First-principles data

1. transition state for gas-phase ligand exchange between WBr5 and TiCl4 to give WBr4Cl and TiBrCl3, doublet path, step 1 of 2: ωB97X-D3(BJ) Ti-Br distance (bond that the reaction forms) 3.50 Å, Ti-Br Mayer bond order (bond that the reaction forms) 0.06